Calculations on LaGaOSe2 (Aem2) with PBE0 yield a volume of 21.7 Å³ per atom.